First-principles data

* GeSi2O6 (C222): GLLB-SC calculated band gap 7.81 eV
* rhombohedral SbFeO₃ (R3c): HSE03 calculated band gap 2.60 eV
* GaAlN2 (P3m1), +1.6% biaxial strain in the (0001) plane: HSE06@PBE calculated band gap 3.96 eV
* tetragonal Ga₃As₂Sb (I4̄m2): LDA (VWN) calculated band gap 0.00 eV
* orthorhombic Pb₂AsNbO₆ (Amm2), on the lattice of Pb2SbNbO6: HSE06@PBE calculated band gap 3.53 eV
* monoclinic GeTe₃S (Cm): HSE calculated band gap 0.00 eV
* monoclinic zinc germanium nitride (ZnGeN₂) (P2₁/c), -1% uniaxial strain along [100]: HSE06@PBE calculated band gap 2.78 eV [experiment: unstrained ZnGeN2 (orthorhombic, Pna21): band gap = 3.3 eV]
* HfZrTi2N4 (Pmmm), +1.6% biaxial strain in the (010) plane: GGA-PBEsol calculated band gap 0.00 eV